Computed values

a-Sn₁₈.₂In₁₂.₇Al₅.₅O₆₃.₆ / r2SCAN+rVV10 (remark: a learned potential made the glass) / density (d) 6.333 g/cm^3 / Young's modulus E 126 GPa / mean cation coordination number 5.70 / average nearest-neighbor bond length 2.078 Å / energy of formation -1.96 eV atom⁻¹
a-Al₃₁.₂La₈.₈O₆₀ / r2SCAN with HSE06's shift (remark: a learned potential made the glass) / index of refraction (n) for 633 nm light 1.773
a-Si₂₁.₆Ca₆.₄B₅.₃Mg₄.₅O₆₂.₁ / r2SCAN+rVV10 (remark: a learned potential made the glass) / density (d) 2.546 g/cm^3 / Young's modulus E 66.7 GPa / mean cation coordination number 4.28 / average nearest-neighbor bond length 1.829 Å / energy of formation -2.99 eV atom⁻¹
a-Si:H (66 at.% Si and 34 at.% H, density 2.132 g/cm³) / r2SCAN with HSE06's shift (remark: a learned potential made the glass; this method failed a lab check: refractive index) / index of refraction (n) for 633 nm light 3.579